formula; symmetry; system; theory; calculated Eg [eV]; observed
SrCa2SSe2; Immm; -; vdW-DF3-opt1; 1.96; -
francium silver copper selenide (FrAgCu2Se2); C2/m; +1% (010) biaxial strain; DD-PBE0; 3.07; -
Ba2CoAuN; P4/mmm; -; SOGGA; 0.00; -
LaBN2; R-3m; -2.25% biaxial strain in the (10-10) plane, other dimensions held; DFT-HSE06; 3.71; -
ordered In0.2Al0.8Sb; Cm; -; DFT-PBEsol; 1.02; -
magnesium cadmium oxide (MgCd2O3); P-3m1; +1.5% (0001) biaxial strain; DFT-HSE06; 1.97; -
B4N3P; Pm; -; r2SCANh; 1.91; -
lanthanum tin nitride (La2SnN); R-3m; -; DFT-HSE06; 0.00; -
BaSrYAsO6; F-43m; -; DFT-r2SCAN; 4.43; -
La2S3; R-3; on the lattice of Lu2S3; DFT-HSE06; 3.09; unstrained La2S3 (phase not stated): band gap 2.8 eV
Sr5MgSe4S2; C2/m; -; GW (G₀W₀@r2SCAN); 3.96; -
BaMgSbF; P4/nmm; -; DFT-HSE06; 1.77; -
Sc3Rh3FeCo2Cd3; Imm2; -; optB86b-vdW; 0.00; -
LaAgOSe; P4/nmm; -; HSE03; 1.98; -
Mg2CdHg4Te7; R3m; -; DFT-HSE06; 0.61; -
BaIn2TeSe3; C2; -; r2SCAN+SOC; 1.95; -